Task: estimate the HSE06, of the electrons alone, at long wavelengths result for LiSbO3 (Pnna).
Answer: Δn 0.123 and refractive index n 1.845

Q: What does r²SCANh, of the electrons alone, at long wavelengths give for Na1 O15 Rb4 Ta5 (Pm)?
A: The Δn is 0.065 and the refractive index n is 2.128.

Q: What does r²SCANh, of the electrons alone, at long wavelengths give for Er1 Mo2 Na1 O8 (I-4)?
A: The Δn is 0.008 and the refractive index n is 1.956.

Task: estimate the HSE06, of the electrons alone, at long wavelengths result for chalcopyrite LiAlTe2.
Answer: Δn 0.054 and refractive index n 2.350

Task: estimate the r²SCANh, of the electrons alone, at long wavelengths result for Ca3 Hf4 O12 Sr1 (Pm).
Answer: Δn 0.015 and refractive index n 1.978

Q: What does r²SCAN, of the electrons alone, at long wavelengths give for As1 Bi3 Te6 (R3m)?
A: The Δn is 1.261 and the refractive index n is 5.286.

Task: estimate the r²SCAN, of the electrons alone, at long wavelengths result for Al1 O4 Ta1 (C2/m).
Answer: Δn 0.087 and refractive index n 1.910

Task: estimate the r²SCANh, of the electrons alone, at long wavelengths result for Mg2GeSiN4 (Pmn21).
Answer: Δn 0.092 and refractive index n 2.062

Task: estimate the r²SCAN, of the electrons alone, at long wavelengths result for As1 Cs1 S4 Sb1 (P-1).
Answer: Δn 0.657 and refractive index n 2.562

Q: What does r²SCAN, of the electrons alone, at long wavelengths give for Al6 Ca4 O13 (I-43m)?
A: The Δn is 0.000 and the refractive index n is 1.612.

Task: estimate the r²SCAN0, of the electrons alone, at long wavelengths result for La1 O4 Y1 (Cm).
Answer: Δn 0.083 and refractive index n 1.900

Q: What does HSE06, of the electrons alone, at long wavelengths give for Ba3 O9 W2 (C2/c)?
A: The Δn is 0.117 and the refractive index n is 2.033.

Q: What does HSE06, on the structure from r²SCAN+U, of the electrons alone, at long wavelengths give for Fe1 Mg3 O4 (Pm-3m)?
A: The Δn is 0.004 and the refractive index n is 1.860.

Q: What does r²SCANh, of the electrons alone, at long wavelengths give for O4 Si1 Zn2 (Pbca)?
A: The Δn is 0.025 and the refractive index n is 1.752.
In experiments on O4 Si1 Zn2 (R-3), the refractive index is 1.72. In experiments on O4 Si1 Zn2 (phase not stated), the size of the birefringence is 0.009 (at 589 nm, biaxial form).

Task: estimate the r²SCANh, of the electrons alone, at long wavelengths result for Ge1 O5 Sn1 Sr1 (C2/c).
Answer: Δn 0.050 and refractive index n 1.821

Task: estimate the r²SCAN0, of the electrons alone, at long wavelengths result for Ca3 O8 V2 (Cmce).
Answer: Δn 0.004 and refractive index n 1.783
In experiments on Ca3 O8 V2 (R3c), the refractive index is 1.89 (single crystal).